Simulation summary

Calculations on gaseous RhFCl⁻ (triplet, anion of: chlorofluororhodium) with ωB97X-D3(BJ) yield a Rh-F distance of 1.980 Å, a Rh-Cl distance of 2.295 Å and a Cl-Rh-F angle of 180 degrees. With ωB97X-D3(BJ), we obtain for gaseous RhF(NH2)⁻ (triplet, anion of: amidofluororhodium) a Rh-F distance of 1.984 Å, a Rh-N distance of 1.988 Å and a F-Rh-N angle of 175 degrees.